DFT-r2SCAN predicts that CuZrH (space group P4/nmm) has a density of 7.07 g/cm^3, a decomposition energy ΔEd (compound minus competing phases) of 48 meV atom⁻¹, an atomisation energy per atom of 4.33 eV atom⁻¹ and a DOS at EF of 0.30 per eV per atom.
DFT-r2SCAN gives Hf6BaKN9 (space group P312) a density of 9.16 g/cm^3, a decomposition energy ΔEd (compound minus competing phases) of -20 meV atom⁻¹ and an atomisation energy per atom of 6.68 eV atom⁻¹.
LAK predicts that NbBiBa2O6 (space group Cmc21) has a density of 5.58 g/cm^3.
r2SCAN+rVV10 gives InSbO2F4 (space group P2/c) a density of 5.60 g/cm^3, a decomposition energy ΔEd (compound minus competing phases) of 40 meV atom⁻¹ and an atomisation energy per atom of 4.11 eV atom⁻¹.
DFT-r2SCAN gives SrHf2N3 (space group P-3m1) a density of 10.15 g/cm^3, a decomposition energy ΔEd (compound minus competing phases) of -6 meV atom⁻¹, an atomisation energy per atom of 6.54 eV atom⁻¹ and a DOS at EF of 0.20 per eV per atom.
r2SCAN+U gives Fe2Ti3O8 (space group P43212) a density of 4.18 g/cm^3 and a decomposition energy ΔEd (compound minus competing phases) of 25 meV atom⁻¹.
r2SCAN+rVV10 gives Sn4Cu3I (space group C2/m) a density of 7.32 g/cm^3, an atomisation energy per atom of 3.44 eV atom⁻¹ and a DOS at EF of 0.364 per eV per atom.
DFT-r2SCAN gives corundum-type Ir2O3 a density of 13.06 g/cm^3, a decomposition energy ΔEd (compound minus competing phases) of 375 meV atom⁻¹ and an atomisation energy per atom of 5.03 eV atom⁻¹.
DFT-r2SCAN predicts that NaZn2BeGaSe5 (space group P212121) has a density of 4.79 g/cm^3, a decomposition energy ΔEd (compound minus competing phases) of 52 meV atom⁻¹ and an atomisation energy per atom of 3.21 eV atom⁻¹.
DFT-r2SCAN gives Ru8Y3CsGe4Si2As2 (space group P4/mmm) a density of 7.37 g/cm^3, a decomposition energy ΔEd (compound minus competing phases) of 14 meV atom⁻¹, an atomisation energy per atom of 5.42 eV atom⁻¹ and a DOS at EF of 0.42 per eV per atom.
DFT-r2SCAN gives Ga2Cu3Rh3Ca4 (space group R-3m) a density of 6.20 g/cm^3, an atomisation energy per atom of 3.93 eV atom⁻¹ and a DOS at EF of 0.383 per eV per atom.
DFT-r2SCAN predicts that Ti8CN4 (space group P-4m2) has a density of 4.93 g/cm^3, a decomposition energy ΔEd (compound minus competing phases) of 55 meV atom⁻¹, an atomisation energy per atom of 6.38 eV atom⁻¹ and a DOS at EF of 0.56 per eV per atom.
DFT-PBEsol gives La3Sb2Te3 (space group P63/mcm) a density of 7.04 g/cm^3, a decomposition energy ΔEd (compound minus competing phases) of 123 meV atom⁻¹ and a DOS at EF of 0.64 per eV per atom.
r2SCAN+D4 gives ZnBi2O4 (space group Ccce) a density of 8.22 g/cm^3.
DFT-r2SCAN predicts that Ba7SnV16O64Se8 (space group Pm) has a density of 4.37 g/cm^3, a decomposition energy ΔEd (compound minus competing phases) of 19 meV atom⁻¹ and an atomisation energy per atom of 5.33 eV atom⁻¹.
r2SCAN+U gives BiLaO3 (space group C2/m) a density of 7.17 g/cm^3 and a decomposition energy ΔEd (compound minus competing phases) of 19 meV atom⁻¹.
r2SCAN+rVV10 gives HgCsBr2Cl (space group P4/mmm) a density of 5.39 g/cm^3, a decomposition energy ΔEd (compound minus competing phases) of 18 meV atom⁻¹, an atomisation energy per atom of 2.43 eV atom⁻¹ and a DOS at EF of 0.09 per eV per atom.
As measured, ZnO (P63mc) has a cohesive energy of 3.78 eV per atom (heats of formation). As measured, ZnO (hexagonal, P63mc) has a density of 5606 kg/m³ (293 K). DFT-r2SCAN predicts that B3 ZnO has a density of 5.73 g/cm^3, a decomposition energy ΔEd (compound minus competing phases) of 9 meV atom⁻¹ and an atomisation energy per atom of 3.78 eV atom⁻¹.
r2SCAN+rVV10 predicts that ThPa3C4 (space group P4/mmm) has a density of 11.89 g/cm^3, an atomisation energy per atom of 7.73 eV atom⁻¹ and a DOS at EF of 0.887 per eV per atom.
r2SCAN+D4 gives GeSiSe3 (space group P21/c) a density of 4.34 g/cm^3 and a decomposition energy ΔEd (compound minus competing phases) of 117 meV atom⁻¹.
DFT-r2SCAN gives SrGeN2 (space group P21/c) a density of 5.14 g/cm^3, a decomposition energy ΔEd (compound minus competing phases) of 30 meV atom⁻¹ and an atomisation energy per atom of 4.52 eV atom⁻¹.
r2SCAN+rVV10 gives Bi3SnTi3Cs (space group R-3m) a density of 7.59 g/cm^3, a decomposition energy ΔEd (compound minus competing phases) of 11 meV atom⁻¹, an atomisation energy per atom of 3.74 eV atom⁻¹ and a DOS at EF of 0.49 per eV per atom.
DFT-r2SCAN gives Nb4N5 (space group I4/m) a density of 7.24 g/cm^3, a decomposition energy ΔEd (compound minus competing phases) of 26 meV atom⁻¹, an atomisation energy per atom of 6.75 eV atom⁻¹ and a DOS at EF of 0.20 per eV per atom.
DFT-r2SCAN gives ZrCu2CaO4 (space group Pbcm) a density of 4.65 g/cm^3, a decomposition energy ΔEd (compound minus competing phases) of 43 meV atom⁻¹ and an atomisation energy per atom of 5.75 eV atom⁻¹.